First-principles data

| compound | space group | system | theory | Bader charge of the Gd atom (defect charge 0) [e] |
|---|---|---|---|---|
| cubic Ga7AlAs8 | F-43m | gadolinium incorporated on the aluminum sublattice (Gd_Al), atomically ordered alloy | r2SCAN meta-GGA | 1.66 |
| YAl3N4 | Cm | Gd on Y's site, an ordered alloy | r2SCAN meta-GGA | 1.82 |